Computed values

the reaction Ir(acac)3* → Ir(CH3C(O)CC(CH3)O)(acac)2* + H* on Ir(211) precovered with 5.5 O per nm², 1.82 nm² cell, acac: acetylacetonate by harmonic transition-state theory on rev-vdW-DF2 (remark: this method missed its lab check on clean surfaces' barriers; the layer rearranges into a higher form than its reference, and a lower one may exist; the search may have missed a lower arrangement of the layer; may be too fast, as any rise to the separated fragments isn't counted) => log10 of the forward rate constant in s⁻¹ at 200 °C 2.4, log10 of the forward rate constant in s⁻¹ at 300 °C 4.3, log10 of the forward rate constant in s⁻¹ at 400 °C 5.7
Ga-Zn-O in the amorphous phase (Ga:Zn at. ratio 2:1), Zn atom (neighbours O at 1.89, 2.00, 2.00 and 2.11 Å; nearest metal Ga at 3.11 Å; 5.13 Å from the defect) at an O vacancy holding one H (charge 0; as H on metal; the missing O was bonded to 3 Ga; nearest metals Ga at 2.2 Å, Ga at 2.3 Å, Ga at 2.4 Å, Ga at 2.7 Å and Zn at 3.0 Å) by r2SCAN (remark: a learned potential made the glass; this form is never the stable one in HSE06) => local s spin magnetization inside the PAW sphere 0.004 electrons, p component of the local spin magnetization in the PAW sphere 0.002 electrons, d-orbital spin population in the atom's PAW sphere 0.001 electrons